DFT results

Crystal, Space group, Functional, Result
Sc4Ag3Ga2, C2/m, DFT (r2SCAN), plasma frequency 3.10 eV; rms Fermi velocity 3.26 ×10⁵ m/s; resistivity times mean free path 17.8 ×10⁻¹⁶ Ω m²; lowest plasma frequency 2.67 eV; highest plasma frequency 3.78 eV; resistivity times mean free path along best axis 12.1 ×10⁻¹⁶ Ω m²
NbFeCoIn, F-43m, DFT (r2SCAN), plasma frequency 3.38 eV; rms Fermi velocity 3.85 ×10⁵ m/s; resistivity times mean free path 18.4 ×10⁻¹⁶ Ω m²
BaIn8, I4/mmm, DFT (r2SCAN), plasma frequency 5.14 eV; rms Fermi velocity 8.58 ×10⁵ m/s; resistivity times mean free path 17.0 ×10⁻¹⁶ Ω m²; lowest plasma frequency 4.59 eV; highest plasma frequency 6.10 eV; resistivity times mean free path along best axis 12.6 ×10⁻¹⁶ Ω m²
Mg12In6Al, R-3, DFT (r2SCAN), plasma frequency 4.49 eV; rms Fermi velocity 7.10 ×10⁵ m/s; resistivity times mean free path 18.7 ×10⁻¹⁶ Ω m²; lowest plasma frequency 4.14 eV; highest plasma frequency 4.66 eV; resistivity times mean free path along best axis 17.7 ×10⁻¹⁶ Ω m²
Y5Ir, C2/m, DFT (r2SCAN), plasma frequency 2.28 eV; rms Fermi velocity 2.99 ×10⁵ m/s; resistivity times mean free path 30.7 ×10⁻¹⁶ Ω m²; lowest plasma frequency 1.68 eV; highest plasma frequency 2.95 eV; resistivity times mean free path along best axis 20.1 ×10⁻¹⁶ Ω m²
Ba2Ag3AuZn4, P-4m2, DFT (r2SCAN), plasma frequency 4.36 eV; rms Fermi velocity 6.45 ×10⁵ m/s; resistivity times mean free path 17.7 ×10⁻¹⁶ Ω m²; lowest plasma frequency 3.64 eV; highest plasma frequency 4.68 eV; resistivity times mean free path along best axis 15.3 ×10⁻¹⁶ Ω m²
Ca3Cu2Au4, C2/m, DFT (r2SCAN), plasma frequency 4.76 eV; rms Fermi velocity 7.43 ×10⁵ m/s; resistivity times mean free path 16.8 ×10⁻¹⁶ Ω m²; lowest plasma frequency 3.71 eV; highest plasma frequency 5.49 eV; resistivity times mean free path along best axis 13.0 ×10⁻¹⁶ Ω m²
Y3Mg3CuZnAl, P-6, DFT (r2SCAN), plasma frequency 3.16 eV; rms Fermi velocity 3.82 ×10⁵ m/s; resistivity times mean free path 20.0 ×10⁻¹⁶ Ω m²; lowest plasma frequency 1.77 eV; highest plasma frequency 4.86 eV; resistivity times mean free path along best axis 8.56 ×10⁻¹⁶ Ω m²
Hf2Ti4Al3C3, C2/c, DFT (r2SCAN), plasma frequency 2.72 eV; rms Fermi velocity 3.44 ×10⁵ m/s; resistivity times mean free path 25.2 ×10⁻¹⁶ Ω m²; lowest plasma frequency 1.62 eV; highest plasma frequency 3.15 eV; resistivity times mean free path along best axis 19.7 ×10⁻¹⁶ Ω m²
CaEu2Al2Ge4, C2/m, DFT (r2SCAN), plasma frequency 0.94 eV; rms Fermi velocity 2.40 ×10⁵ m/s; resistivity times mean free path 155 ×10⁻¹⁶ Ω m²; lowest plasma frequency 0.68 eV; highest plasma frequency 1.23 eV; resistivity times mean free path along best axis 100 ×10⁻¹⁶ Ω m²
Ca3LaTe4, Cmmm, r²SCAN+rVV10, plasma frequency 2.93 eV; rms Fermi velocity 6.04 ×10⁵ m/s; resistivity times mean free path 34.7 ×10⁻¹⁶ Ω m²; lowest plasma frequency 2.75 eV; highest plasma frequency 3.08 eV; resistivity times mean free path along best axis 31.8 ×10⁻¹⁶ Ω m²
HfZrAuN, Cmcm, DFT (r2SCAN), plasma frequency 3.37 eV; rms Fermi velocity 5.00 ×10⁵ m/s; resistivity times mean free path 23.0 ×10⁻¹⁶ Ω m²; lowest plasma frequency 2.65 eV; highest plasma frequency 4.09 eV; resistivity times mean free path along best axis 16.7 ×10⁻¹⁶ Ω m²
Sc3NiPd2, P-3m1, DFT (r2SCAN), plasma frequency 6.22 eV; rms Fermi velocity 6.40 ×10⁵ m/s; resistivity times mean free path 8.38 ×10⁻¹⁶ Ω m²; lowest plasma frequency 6.14 eV; highest plasma frequency 6.26 eV; resistivity times mean free path along best axis 8.25 ×10⁻¹⁶ Ω m²
Ti2NiPtAl2, P-6m2, DFT (r2SCAN), plasma frequency 2.66 eV; rms Fermi velocity 2.74 ×10⁵ m/s; resistivity times mean free path 21.1 ×10⁻¹⁶ Ω m²; lowest plasma frequency 2.56 eV; highest plasma frequency 2.84 eV; resistivity times mean free path along best axis 18.5 ×10⁻¹⁶ Ω m²
Ni3GaAl2, P4/mmm, DFT (r2SCAN), plasma frequency 6.85 eV; rms Fermi velocity 7.30 ×10⁵ m/s; resistivity times mean free path 7.81 ×10⁻¹⁶ Ω m²; lowest plasma frequency 6.56 eV; highest plasma frequency 7.00 eV; resistivity times mean free path along best axis 7.49 ×10⁻¹⁶ Ω m²
Y7Ni16, I-42m, DFT (r2SCAN), plasma frequency 1.85 eV; rms Fermi velocity 1.55 ×10⁵ m/s; resistivity times mean free path 24.7 ×10⁻¹⁶ Ω m²; lowest plasma frequency 1.50 eV; highest plasma frequency 2.00 eV; resistivity times mean free path along best axis 21.2 ×10⁻¹⁶ Ω m²